When Ga2NP (space group P3m1) is calculated with PET-OMat-S (machine-learned potential), the V/N is 16.1 Å³ per atom.
We ran r²SCAN+rVV10 on rhombohedral AuAlS2 (space group R-3m, no. 166) and found that its V/N is 19.1 Å³ per atom.
When orthorhombic Ti3WN2 (space group Imma, no. 74) is calculated with GGA-PBEsol (remark: without LO-TO splitting), the highest-frequency Γ mode without LO–TO splitting is 696 cm⁻¹.
When tetragonal RuAgZn2 (space group P4/mmm, no. 123) (on the lattice of RuCuZn2) is calculated with LDA, the lowest optical phonon frequency at Γ (imaginary shown as negative) is 147.5 cm⁻¹.
When orthorhombic Y2Fe4Si3Ge (space group Amm2, no. 38) (-1.2% biaxial strain in the (001) plane) is calculated with LDA, the DOS within ~0.2 eV of E_F is 0.940 states/eV per atom.
When cubic Cs4ClBr3 (space group Pm-3m, no. 221) is calculated with vdW-DF2, the V/N is 49.1 Å³ per atom.
When trigonal Sn6STe5 (space group P-3m1, no. 164) (-4.5% biaxial strain in the (10-10) plane, other dimensions held) is calculated with r²SCAN (remark: without LO-TO splitting), the highest-frequency Γ mode without LO–TO splitting is 208 cm⁻¹.
We ran SevenNet-0 (machine-learned potential) on orthorhombic Pb2Ge3Si3 (space group Amm2, no. 38) (remark: doubtful: it relaxed to a cell whose proportions differ from the given one's by over 8%) and found that its formation energy from the elements is 0.30 eV/atom.
We ran r²SCAN on GaAl3N3P (space group Amm2) (at 6 GPa) and found that its V/N is 12.3 Å³ per atom.
When orthorhombic BaLaCuS3 (space group Cmcm, no. 63) is calculated with HSE, the calculated electronic band gap is 2.31 eV.
When cubic Ba2LuPO6 (space group Fm-3m, no. 225) (on the lattice of Ba2LuSbO6) is calculated with DD-r²SCANH, the calculated electronic band gap is 5.31 eV.
When tetragonal Ba3CaMg2 (space group P4/mmm, no. 123) is calculated with GGA-PBEsol (remark: doubtful), the c-axis Drude plasma frequency is 2.052 eV.
We ran HSE on orthorhombic IrCu3Al2 (space group Cmmm, no. 65) and found that its V/N is 13.1 Å³ per atom.
We ran r²SCAN on Hf2TiRuN4 (space group P2/m) and found that its Ru-site bond length averaged over the 6 nearest neighbours is 2.218 Å.
When CdAu2Zn (space group P4/mmm) is calculated with WC (remark: doubtful: it relaxed to a cell whose proportions differ from the given one's by over 8%), the V/N is 17.0 Å³ per atom.
We ran GGA-PBEsol on Nb4NiRu (space group P2/m) (remark: doubtful: it relaxed to a cell whose proportions differ from the given one's by over 8%) and found that its DOS within ~0.4 eV of E_F is 1.084 states/eV per atom, its highest zone-center phonon frequency of the computed cell is 237.1 cm⁻¹ and its mixing energy relative to Nb2Ru and Nb2Ni in the I4/mmm structure is 109.0 meV per atom.